DFT results

r2SCAN0 predicts that orthorhombic Ca₂ZnO₃ (space group Immm) (at the lattice parameters of Sr₂ZnO₃) has a computed minimum vertical band gap of 4.035 eV.

DFT-r2SCAN predicts that tetragonal Al₂SbAs (space group P4/mmm) (remark: doubtful) has a wavenumber of the lowest-lying optical phonon at the Brillouin zone centre (negative if imaginary) of -68.05 1/cm.

vdW-DF2 predicts that rhombohedral CsNdO₂ (space group R3̄m) has a wavenumber of the lowest-lying optical phonon at the Brillouin zone centre (negative if imaginary) of 46.43 1/cm.

MACE-MPA-0 (machine-learned potential) gives RbCu3TeSe (space group P3m1) a ΔH_f of -0.35 eV atom⁻¹.

rVV10+SOC gives trigonal MgTlAsCl₆ (space group P312) (at the lattice parameters of MgTlSbCl₆) (remark: doubtful: it relaxed to a cell whose proportions differ from the given one's by over 8%; without LO-TO splitting) a highest Γ-point phonon frequency of 263 1/cm.

DFT-PBEsol predicts that YIn2AlN4 (space group Cmmm) has an isotropic shear modulus μ (Hill approximation) of 102.7 GPa, a VRH-averaged elastic modulus E of 260.8 GPa, a ν (Hill average) of 0.270, a longitudinal sound velocity v_l (polycrystalline) of 6.812 km/s and a transverse wave speed c_T in a polycrystalline solid of 3.826 km/s.

DFT-HSE06 gives Ga4AlNSb4 (space group R3m) a D(E) averaged from about 0.2 eV below to about 0.2 eV above E_F of 0.091 states/eV per atom.

DFT-r2SCAN predicts that tetragonal BaWSe₄ (space group I4₁/amd) ((001) plane strained biaxially by +2%, remaining dimensions unchanged) has an energy relative to the unstrained structure of 3.655 meV per atom and a half-trace of the in-plane stress tensor (compression negative) of 0.736 GPa.

SevenNet-l3i5 (machine-learned potential) gives orthorhombic LiInSeS (space group I2₁2₁2₁) a ΔH_f of -0.91 eV atom⁻¹.

DFT-PBEsol gives orthorhombic HgZn₃SeTe₃ (space group Pmm2) (+2.25% shear deformation between [100] and [010]) (remark: without LO-TO splitting) a highest Γ-point phonon frequency of 196 1/cm.

DFT-r2SCAN predicts that rhombohedral LaNiAl₄Ge₂ (space group R3̄m) (ε_biax = -1% in the (0001) plane) has an average volume per atom of 19.2 Å³ per atom.

HISS gives cubic Mg₃ZnTe₄ (space group P4̄3m) a computed minimum vertical band gap of 3.123 eV.